[HSE06 ΔSCF on r2SCAN+rVV10 geometries] amorphous HfO2 with 6.7 F atoms/nm², surface Hf atom (bonded to 3 O and 3 F, and to Cl of the adsorbate; 2.7 Å below the adsorbate-free surface's top heavy atom) beside intact adsorbed TaCl5, adsorbate coverage of 0.84 per nm² (remark: its lab check passed, but had no case like this; one small patch, and a learned potential made the glass; the surface is metastable, as it has a lower form; its calibration, in a metal, may not carry over; less sure for a transition metal in a compound): Hf 4f7/2 BE (vs. E_vac of the adsorbate-free surface, one-point calibration to experiment) = 22.66 eV